DFT results

Li4IrO4 (space group I4/m), (110) surface, 10.1 Å film
functional: r²SCAN+D3(BJ)-ATM
remark: not the ground state
magnetic moment: 0.33 μB/atom